Calculated properties

At the r2SCAN with a full core hole level, an O atom (neighbours Zn at 1.94 Å (which has 4 O), In at 2.09 Å (5 O), In at 2.10 Å (5 O)) in amorphous In-Ga-Zn-O (In:Ga:Zn = 3:2:1) (defect-free, quenched sample 2, 1 eV broadening, energy scale calibrated to ZnO's measured peak) (remark: not checked against measurements; a learned potential made the glass) shows an O K-edge σ_abs at peak 1 of 4 of 1.05 Mb, an oxygen K-edge photoabsorption cross section at peak 2 of 4 of 0.72 Mb, an O K-edge absorption cross section at the 3rd of 4 peaks of 0.65 Mb and an O K-edge XAS peak cross-section (peak 4 of 4) of 0.37 Mb.

At the r2SCAN level, a free-standing (112) slab, 1.41 nm thick, of Al₃Hf (No. 139) (D022 structure, 6 atomic layers) shows a relaxed d_1,2 (top layer = 1) of 2.324 Å, a relaxed d_2,3 (top layer = 1) of 2.349 Å and a relaxed d_3,4 (top layer = 1) of 2.348 Å.

At the r2SCAN on HSE06 geometries level, a complex of a Fe-for-Ga substitution and a Li-for-Ga substitution in wurtzite gallium nitride (charge -2, spin 5/2, about Cs symmetry, nucleus: N with 3 Ga at 1.93 to 1.94 Å and 1 Fe at 2.02 Å, 2.02 Å from the atom with the most spin) (remark: in a test radical the isotropic part was over 25% off the all-electron value) shows an a_iso(¹⁴N) of 7.37 MHz and an axial part b of the ¹⁴N hyperfine interaction (A∥ = a_iso + 2b) of 1.06 MHz.

At the RPBE level, a single W atom adsorbed on a pseudomorphic Ag bilayer on Mo(110) (remark: not checked against measurements; a lower site may have been missed; the adatom is metastable, as it's lower once it enters or rearranges the surface; it may sink or react before it hops; the added element's arrangement is assumed) shows an adatom–substrate atom exchange barrier of 0.294 eV.

At the HISS level, a Ge dangling bond (backed by two Si and one Ge) with B in place of the Ge near the interface of SiO2 on relaxed Si0.25Ge0.75(001) (1.4 Å into the Si0.25Ge0.75 from interface 1) (remark: one site in one model; shallow levels aren't counted) shows a q(EF = E_VBM), Si₀.₂₅Ge₀.₇₅ of 0.00 e and a stable charge state at the CBM of Si₀.₂₅Ge₀.₇₅ of -1 e.

According to optB86b-vdW on r2SCAN geometries, vacancy-assisted Ni migration in ruthenium monosilicide (No. 221) (on Ru's site, paired with a vacancy of Ru) (remark: not checked against measurements; an upper bound; activation energies built on it missed their lab check) has a migration barrier in all three dimensions of 3.43 eV and a highest saddle-point energy for solute jumps, relative to the most stable solute–vacancy pair of 2.01 eV.

At the PBEsol (partly with r2SCAN force constants) + T-matrix and Boltzmann transport level, a vanadium-for-Al substitution in corundum (alumina) (charge +2, no free-carrier scattering, 1e20 defects/cm³, 300 K, relaxation-time approximation) (remark: the same calculation in r2SCAN missed its lab check on dopants that give free carriers; the defect's scattering is probably a little low) shows a cut-off frequency below which phonon modes account for 50% of the lattice heat conduction of 4.1 THz and a phonon mean free path at 50% cumulative thermal conductivity of 60 nm.

At the HSE06 level, an In dangling bond (backed by two P and one O) with added Cl near the interface of Al2O3 on In-terminated InP(001) (0.3 Å into the InP from interface 2, the lower cation-terminated (001) face of InP against Al2O3) (remark: one site in one model; the passivant also bonds to other atoms) shows a total spin moment in charge state 0 of 0.00 Bohr magnetons, a d(Cl–In), shortest bond of the Cl atom, q = 0 of 2.514 Å and a partial charge of the chlorine atom from intrinsic atomic orbitals, charge state 0 of -0.27 e.

At the PW6B95-D3(BJ)//ωB97X-D3(BJ) level, the reaction AlH(CH₃)₂ + CH₃C(O)OH → AlH(CH₃C(O)O)(CH₃) + CH₄ in the gas phase shows an enthalpy change from reactants to products at 298 K of -223.9 kJ/mol.

According to HSE06+D3(BJ)//r2SCAN+rVV10, a supported Fe6 cluster on low-cristobalite SiO₂(101) covered with OSiMe3 at 2.4 groups/nm² and OH at 2.4 groups/nm² (lowest form found, unreacted with the surface) (remark: the same calculation in r2SCAN+rVV10 missed its lab check; may include a change of the surface itself; an atom lies within the surface; includes the cost of raising sunken adatoms to the surface; rests on an intact structure that is metastable against reacting with the surface) has an energy gain per atom on clustering of isolated adatoms (positive if clustering is favorable) of 1.23 eV.

According to r2SCAN on HSE06 geometries, a complex of a Si-for-B substitution and a missing N atom in boron nitride (No. 216) (charge -1, spin 1/2, about C1 symmetry, nucleus: Si with 3 N at 1.89 to 1.97 Å and 3 B at 2.00 to 2.14 Å, part of the defect, 2.14 Å from the atom with the most spin) has a ∫(ρ↑ − ρ↓) dV over the atom's Voronoi cell of 0.184 electrons.

At the ωB97M-V//ωB97X-D3(BJ) level, the gas-phase dissociative ionization e⁻ + PH(NMe2) → PH + NMe2⁺ (rearranged) + 2 e⁻ (remark: not checked against measurements) shows an Eth (thermochemical, 0 K) of 8.75 eV.

According to HSE06 on r2SCAN geometries, a Ga atom (bonded to 4 O; 3.82 Å from the defect) at interstitial H (charge -1; as H on metal; nearest metals Zn at 1.6 Å, Zn at 1.9 Å, In at 2.0 Å, Zn at 2.2 Å and In at 3.4 Å) in amorphous In-Ga-Zn-O (In:Ga:Zn = 5:1:6) (remark: such values missed their lab check; a learned potential made the glass; usually not the lowest form at this charge) has a quadrupole interaction constant C_Q of the ⁷¹Ga nucleus of -6.8 MHz.

According to LAK on r2SCAN geometries, an O atom (bonded to 3 In and 1 Ga at 1.98 to 2.47 Å) in amorphous In-Ga-Zn oxide (In:Ga:Zn = 2:3:1) (defect-free, quenched sample 3) (remark: such values missed their lab check; a learned potential made the glass) has a ¹⁷O quadrupolar coupling constant C_Q of 2.76 MHz.

At the r2SCAN level, N on O's site near the interface of SiO2 on the polar faces of GaN (1.3 Å into the amorphous SiO2 from interface 1, the Ga face, (0001), of GaN against SiO2, at a site bonded to 1 Ga + 1 Si) (remark: one site in one model; includes a wider rearrangement of the stack; the same calculation in HSE06 missed its lab check) shows a Hubbard U of the defect level, U_eff, with q = +1 as the middle charge state of 0.31 eV.

At the RPBE level, a perfect crystal of fluorite NiSi2 (pulled normal to (111) at 0 K with the lateral lattice held and no shear, in its smallest cell, which allows no slip) (remark: not checked against measurements) shows a theoretical tensile strength (peak normal stress) of 24.4 GPa.

According to optB88-vdW//rev-vdW-DF2, Al(iPr-amd)Cl₂/NiAl(100) (Al-terminated) (iPr-amd: N,N'-diisopropylacetamidinate) (remark: the same calculation in rev-vdW-DF2 missed its lab check) has an adsorption energy E_ads (negative = bound) of -2.77 eV and a reaction energy of formation from solid aluminum and the gases CH₄, NH₃, HCl and H₂ of -0.13 eV.

According to PBEsol on HSE06 geometries, the mean line of the regular O atoms inside the amorphous HfO2 in a stack of HfO₂/SiO₂ on s-Si₀.₅Ge₀.₅(001) (pseudomorphic to Si) (remark: one small model of the interface; the alloy is an ordered stand-in) has a spread (standard deviation) of initial-state 1s core-level shifts among oxygen atoms of 0.23 eV.

At the RPBE//rev-vdW-DF2 level, the reaction Ni(EtCp)2* → Ni(EtCp)* + (EtCp)* on Ni/Si-terminated NiSi(010) (axes b < a < c) (remark: this method puts whole depositions too far uphill; may include a sideways shift of the top layer, which this method favours) shows an energy of reaction with all species adsorbed separately of -1.60 eV.

At the B3LYP-D4/C-PCM level, the third transition structure along the Si–N scission pathway for the aqueous reaction of H₃PO₄ with silicon nitride modeled as a Si(NH₂)₂(OH)-NHSiH₃ cluster (2 further explicit waters, etchant at 1 mol/L, associative path; at this point: 2 H transfers) shows a Si–N distance to the leaving group of 1.847 Å and an imaginary frequency magnitude of 670 1/cm.

At the PBEsol on r2SCAN geometries level, interstitial Fe in pentatitanium trisilicide (No. 193) (remark: not checked against measurements) shows a dissolution energy of Fe, referenced to bulk Fe of 0.81 eV.

At the PBEsol on r2SCAN geometries level, interstitial Sn in a-SiCN:H with 21 at.% H (charge +2, Fermi level at mid-gap, mean over cells' lowest sites) (remark: not checked against measurements; the glass is a bond-switching model; the guest binds to a flaw of the glass in some cells; the glass settled further in some cells) shows a dissolution energy relative to bulk Sn of 1.81 eV and a solution energy relative to a free tin atom of -1.76 eV.

According to RPBE ΔSCF on r2SCAN+rVV10 geometries, a C atom (bonded to F, and to 3 Ru of the surface) of intact adsorbed CF on Ru(0001) slab with H adatoms in threefold fcc sites at full monolayer coverage (coverage 0.99 per nm²) (remark: its lab check passed, but had no case like this; at best metastable, as a reacted form is lower; a bond of the surface opens) has a C 1s BE (vs. EF, one-point calibration to experiment) of 285.02 eV.

According to r2SCAN+rVV10, tetragonal (P42/nmc) Hf0.5Zr0.5O2 with Mg on 6.25% of the cation sites and compensating vacancies on 3.12% of the O sites (clamped to the polar phase's (111) plane at -2% biaxial strain, in its own lowest orientation, one quasi-random Hf15Zr15Mg2O62 cell) (remark: not checked against measurements; the tetragonal cell is distorted, and is tetragonal only on average) has a one third of the trace of the optical dielectric tensor of 4.75.